Ru(0001), with a quarter layer of O in hcp hollows (2×2), C atom (bonded to 2 H, O and C; one of 3 alike) of intact adsorbed (3-aminopropyl)triethoxysilane, coverage 0.57 per nm² / r2SCAN on r2SCAN+rVV10 geometries (remark: the hole is probably overscreened in this small cell) / QTAIM charge of C in the presence of the core hole, including the hole's charge: -0.57 e / Bader electrons gained by the adsorbate upon core-hole creation (overestimates the charge transfer): 0.30
clean (110) surface of tantalum, C atom (in C6H18N3Ti; bonded to 3 H and N; C-N 1.44 Å) of the adsorbed product of the step Ti(NMe2)4 → Ti(NMe2)3* + NMe2*, coverage 0.81 × 10¹⁴ cm⁻² / r2SCAN on r2SCAN+rVV10 geometries (remark: the product may have lower forms; the hole is probably overscreened in this small cell) / QTAIM charge of C in the presence of the core hole, including the hole's charge: -0.75 e / Bader electrons gained by the adsorbate upon core-hole creation (overestimates the charge transfer): 0.67
GaN(101̄0) with one NH₂ on each surface Ga atom and one H on each surface N atom, C atom (in C2H3O2, which has no bond to the surface; bonded to 2 O and C) of reacted acetic acid (split into C2H3O2 (with no bond to the surface) and H (on N)), coverage 1.01 × 10¹⁴ cm⁻² / r2SCAN on r2SCAN+rVV10 geometries (remark: other products may be lower) / ground-state q_Bader(C): 1.68 e / QTAIM charge of C in the presence of the core hole, including the hole's charge: 0.46 e / Bader electrons gained by the adsorbate upon core-hole creation (overestimates the charge transfer): 0.15
HfZrO₄ in Pc, C-Ti pair (CO–TiHf), polar orthorhombic phase, Hf and Zr in alternate (001) planes, charge -2, on the O site with 2 Hf at 2.12 to 2.24 Å and 2 Zr at 2.15 to 2.26 Å, atom: C with 1 Ti at 1.88 Å, 2 Zr at 2.16 to 2.21 Å and 1 Hf at 2.21 Å, part of the defect / r²SCAN / C Bader charge q (ground state): -1.60 e
distorted form of the adsorbate-free c-TaN(100) surface, C atom (bonded to 2 H and 2 C; 2.7 Å above the adsorbate-free surface's top heavy atom) of intact adsorbed BuSH, coverage 0.65 × 10¹⁴ cm⁻² / r2SCAN on r2SCAN+rVV10 geometries (remark: the thin slab distorts; the surface is metastable, as it has a lower form) / ground-state q_Bader(C): 0.10 e
β-Si₃N₄ (0001) with surface densities of 6.0 nm⁻² for NH₂ and 6.0 nm⁻² for NH, C atom (in C12H29N3Ta; bonded to 3 H and C; one of 7 alike) of the adsorbed product of the step N-H* + Ta(NtBu)(NEt2)3 → N-Ta(NtBu)(NEt2)2* + HNEt2, coverage 0.67 × 10¹⁴ cm⁻² / r2SCAN on r2SCAN+rVV10 geometries (remark: the product may have lower forms) / ground-state q_Bader(C): 0.01 e / QTAIM charge of C in the presence of the core hole, including the hole's charge: -1.11 e / Bader electrons gained by the adsorbate upon core-hole creation (overestimates the charge transfer): 0.10 / peak-to-peak variation of the initial-state carbon 1s shift among like atoms: 0.35 eV
clean monoclinic HfO₂(1̄11) surface, C atom (bonded to 3 H and C) of intact adsorbed EtCOOH, coverage 0.76 × 10¹⁴ cm⁻² / r2SCAN on r2SCAN+rVV10 geometries (remark: at best metastable, as a reacted form is lower; a bond of the surface opens) / ground-state q_Bader(C): 0.04 e / QTAIM charge of C in the presence of the core hole, including the hole's charge: -1.11 e / Bader electrons gained by the adsorbate upon core-hole creation (overestimates the charge transfer): 0.14
amorphous SiO₂ terminated with 2.1 OSiMe3 and 2.1 OH per nm², C atom (in C5H8O2; bonded to 2 C and O) of reacted acetylacetone (enol) (turned into C6H11O2 (with CH3 from the slab, on Si)), coverage 0.69 × 10¹⁴ cm⁻² / r2SCAN on r2SCAN+rVV10 geometries (remark: one small patch, and a learned potential made the glass; the surface is metastable, as it has a lower form; other products may be lower) / ground-state q_Bader(C): 0.55 e / QTAIM charge of C in the presence of the core hole, including the hole's charge: -0.61 e / Bader electrons gained by the adsorbate upon core-hole creation (overestimates the charge transfer): 0.17
bare amorphous Al2O3, C atom (bonded to 3 H and In; one of 2 alike) of intact adsorbed InMe3, coverage 0.90 per nm² / r2SCAN on r2SCAN+rVV10 geometries (remark: one small patch, and a learned potential made the glass; partly dissociated, with a bond stretched by over 18%; at best metastable, as a reacted form is lower) / ground-state q_Bader(C): -0.39 e / QTAIM charge of C in the presence of the core hole, including the hole's charge: -1.22 e / Bader electrons gained by the adsorbate upon core-hole creation (overestimates the charge transfer): 0.09 / peak-to-peak variation of the initial-state carbon 1s shift among like atoms: 0.18 eV
bare bixbyite In2O3(111), C atom (bonded to H, N and C; one of 2 alike) of intact adsorbed pyridine, coverage 0.56 per nm² / r2SCAN on r2SCAN+rVV10 geometries / ground-state q_Bader(C): 0.46 e / peak-to-peak variation of the initial-state carbon 1s shift among like atoms: 0.11 eV
clean (111) surface of aluminum, C atom (bonded to 3 H and C; one of 2 alike) of intact adsorbed AlMe2(OiPr), coverage 0.91 × 10¹⁴ cm⁻² / r2SCAN on r2SCAN+rVV10 geometries / ground-state q_Bader(C): -0.03 e / peak-to-peak variation of the initial-state carbon 1s shift among like atoms: 0.06 eV
AlN(0001) with 75% F coverage relative to the top-layer Al sites, C atom (bonded to 3 H and C) of intact adsorbed EtSH, coverage 1.00 × 10¹⁴ cm⁻² / r2SCAN on r2SCAN+rVV10 geometries (remark: the slab has an unscreened polarization field; a bond of the surface opens) / ground-state q_Bader(C): -0.23 e / QTAIM charge of C in the presence of the core hole, including the hole's charge: -1.20 e / Bader electrons gained by the adsorbate upon core-hole creation (overestimates the charge transfer): 0.17
hydroxylated monoclinic ZrO₂(1̄11) surface (4.5 bridging OH/nm²), C atom (bonded to 2 H, C and Al; C-C 1.53 Å, C-Al 2.01 Å) of intact adsorbed AlEt3, coverage 0.75 × 10¹⁴ cm⁻² / r2SCAN on r2SCAN+rVV10 geometries (remark: a bond of the surface opens) / ground-state q_Bader(C): -0.60 e / QTAIM charge of C in the presence of the core hole, including the hole's charge: -1.30 e / Bader electrons gained by the adsorbate upon core-hole creation (overestimates the charge transfer): 0.14
clean C54 TiSi₂(001) surface, C atom (in C2H6ClSi; bonded to 3 H and Si; one of 2 alike) of reacted SiMe2Cl2 (split into C2H6ClSi (on Si and Ti) and Cl (on Ti)), coverage 0.64 × 10¹⁴ cm⁻² / r2SCAN on r2SCAN+rVV10 geometries (remark: the thin slab distorts; the surface is metastable, as it has a lower form; other products may be lower) / ground-state q_Bader(C): -0.77 e / QTAIM charge of C in the presence of the core hole, including the hole's charge: -1.43 e / Bader electrons gained by the adsorbate upon core-hole creation (overestimates the charge transfer): 0.57 / peak-to-peak variation of the initial-state carbon 1s shift among like atoms: 0.17 eV
4H-SiC, Fe in an interstitial position (Feᵢ), 4H polytype, charge +2, atom: C with 4 Si at 1.92 to 1.95 Å and 1 Fe at 2.18 Å, 2.2 Å from the defect / r²SCAN / C Bader charge q (ground state): -2.54 e / change in C Bader charge relative to the perfect crystal: 0.19 e
clean (0001) surface of titanium, C atom (in C6H5CoO; bonded to O and Co, and to 3 Ti of the surface) of the adsorbed product of the step CoCp(CO)2 → Co(C5H5)(CO)* + CO*, coverage 0.84 × 10¹⁴ cm⁻² / r2SCAN on r2SCAN+rVV10 geometries (remark: the product may have lower forms) / ground-state q_Bader(C): -0.55 e / QTAIM charge of C in the presence of the core hole, including the hole's charge: -0.86 e / Bader electrons gained by the adsorbate upon core-hole creation (overestimates the charge transfer): 0.90
2×1-reconstructed Ge(100) slab with both atoms of every dimer singly H-terminated, C atom (in C6H18N3Sn; bonded to 3 H and N; one of 6 alike) of the adsorbed product of the step Ge-H* + Sn(NMe2)4 → Ge-Sn(NMe2)3* + HNMe2, coverage 0.78 × 10¹⁴ cm⁻² / r2SCAN on r2SCAN+rVV10 geometries (remark: the product may have lower forms) / ground-state q_Bader(C): 0.38 e / QTAIM charge of C in the presence of the core hole, including the hole's charge: -0.74 e / Bader electrons gained by the adsorbate upon core-hole creation (overestimates the charge transfer): 0.20 / peak-to-peak variation of the initial-state carbon 1s shift among like atoms: 0.13 eV
hydroxylated (111)-oriented MgO slab with 13.1 bridged OH groups per nm², C atom (bonded to 2 F, and to O of the surface) of intact adsorbed CF2, coverage 1.09 × 10¹⁴ cm⁻² / r2SCAN on r2SCAN+rVV10 geometries (remark: at best metastable, as a reacted form is lower) / ground-state q_Bader(C): 1.19 e / QTAIM charge of C in the presence of the core hole, including the hole's charge: 0.74 e / Bader electrons gained by the adsorbate upon core-hole creation (overestimates the charge transfer): 0.63
clean (111) surface of copper, C atom (in C4CoO4; bonded to O and Co; one of 2 alike) of reacted Co2(CO)8 (split into 2 × C4CoO4 (on Cu)), coverage 1.14 × 10¹⁴ cm⁻² / r2SCAN on r2SCAN+rVV10 geometries (remark: other products may be lower) / ground-state q_Bader(C): 1.05 e / QTAIM charge of C in the presence of the core hole, including the hole's charge: 0.39 e / Bader electrons gained by the adsorbate upon core-hole creation (overestimates the charge transfer): 0.92
clean (111) surface of rhodium, C atom (in a molecule with no bond to the surface; bonded to 3 H and C; one of 3 alike) of intact adsorbed GaEt3, coverage 1.01 × 10¹⁴ cm⁻² / r2SCAN on r2SCAN+rVV10 geometries (remark: at best metastable, as a reacted form is lower; a charge-transfer final state, so the main line may lie higher) / QTAIM charge of C in the presence of the core hole, including the hole's charge: -1.08 e / Bader electrons gained by the adsorbate upon core-hole creation (overestimates the charge transfer): 0.41
clean Si(111)-(2×2) adatom–rest-atom surface, C atom (in CH3; bonded to 3 H, and to Si of the surface; one of 2 alike) of reacted InMe3 (split into CH3In (on Si) and 2 × CH3 (on Si)), coverage 0.65 × 10¹⁴ cm⁻² / r2SCAN on r2SCAN+rVV10 geometries (remark: the real surface's full reconstruction is left out; other products may be lower) / ground-state q_Bader(C): -0.76 e / QTAIM charge of C in the presence of the core hole, including the hole's charge: -1.39 e / Bader electrons gained by the adsorbate upon core-hole creation (overestimates the charge transfer): 0.27 / peak-to-peak variation of the initial-state carbon 1s shift among like atoms: 0.18 eV
bare β-Ga2O3(010), C atom (in C4H12NSi; bonded to 3 H and Si; one of 2 alike) of reacted SiMe2(NMe2)2 (split into C4H12NSi (on Ga and O) and C2H6N (on Ga)), coverage 0.73 per nm² / r2SCAN on r2SCAN+rVV10 geometries (remark: the surface is metastable, as it has a lower form; other products may be lower) / ground-state q_Bader(C): -0.73 e / QTAIM charge of C in the presence of the core hole, including the hole's charge: -1.42 e / Bader electrons gained by the adsorbate upon core-hole creation (overestimates the charge transfer): 0.15 / peak-to-peak variation of the initial-state carbon 1s shift among like atoms: 0.09 eV
clean In₀.₅Ga₀.₅As(110), C atom (bonded to H, O and 2 C) of intact adsorbed iPrOH, coverage 0.69 × 10¹⁴ cm⁻² / r2SCAN on r2SCAN+rVV10 geometries (remark: the alloy is an ordered stand-in) / ground-state q_Bader(C): 0.46 e / QTAIM charge of C in the presence of the core hole, including the hole's charge: -0.59 e / Bader electrons gained by the adsorbate upon core-hole creation (overestimates the charge transfer): 0.18
bare W(110), C atom (bonded to 2 C and F, and to W of the surface; one of 2 alike) of intact adsorbed hexafluorobutadiene, coverage 0.88 per nm² / r2SCAN on r2SCAN+rVV10 geometries (remark: at best metastable, as a reacted form is lower) / ground-state q_Bader(C): 0.25 e / QTAIM charge of C in the presence of the core hole, including the hole's charge: -0.66 e / Bader electrons gained by the adsorbate upon core-hole creation (overestimates the charge transfer): 0.90 / peak-to-peak variation of the initial-state carbon 1s shift among like atoms: 0.13 eV